DFT results

Formula  System  Theory  Remark  Initial-state chemical shift of the O 1s binding energy from its mean in the defect-free film [eV]  Initial-state oxygen 1s core-electron binding energy minus that of the same atom without the defect [eV]
a-In–Ga–Zn–O with cation ratio In:Ga:Zn = 10:1:1  O atom (bonded to 3 In; 3.63 Å from the defect) at an O vacancy (charge +2; the missing O was bonded to 3 In; nearest metals In at 2.3 Å, In at 2.5 Å, In at 3.0 Å, In at 3.2 Å and In at 3.5 Å)  DFT-r2SCAN  not checked against measurements; a learned potential made the glass; without the cell's charged background, about 0.2 eV higher per unit of positive charge; with the core hole its sign may differ  0.09  0.08
amorphous InGaZnO4 of low density (5.53 g/cm³)  O atom (bonded to 1 In, 1 Ga and 1 Zn; to 1 In, 1 Ga and 2 Zn without the defect; 2.84 Å from the defect) at an O vacancy holding one H (charge +1; as H on metal; the missing O was bonded to 2 In and 1 Ga; nearest metals In at 2.0 Å, In at 2.2 Å, Ga at 2.9 Å, Ga at 3.1 Å and Zn at 3.2 Å)  DFT-r2SCAN  not checked against measurements; a learned potential made the glass; without the cell's charged background, about 0.2 eV higher per unit of positive charge; with the core hole its sign may differ  0.09  -0.06